DFT results

Crystal & Space group & System & Method & Average DOS within approximately ±0.4 eV of the Fermi level [states/eV per atom] \\
\hline
yttrium indium tin selenide YIn$_2$SnSe$_4$ & P2/m, No. 10 & antimony-on-tin substitution (Sb$_\text{Sn}$), 1 in 4 & DFT-PBEsol & 0.296 \\